Calculated properties

A two-dimensional (2D) nanosheet of ordered Al₀.₆₂₅Ga₀.₃₇₅Te₀.₅Se₀.₅ was studied in MACE-MPA-0+D3(BJ) (machine-learned potential) (remark: doubtful: the cell and its end members may not have kept one structure), where its enthalpy of mixing from the two-dimensional end members Ga₂TeSe and Al₂TeSe of the same structure type equals -22.82 meV per atom.